DFT results

Calculations on ordered CaBiO$_{2}$I$_{0.25}$Cl$_{0.75}$ (Cm, No. 8) with PBEsol yield an effective mass of electrons of 0.74 m0.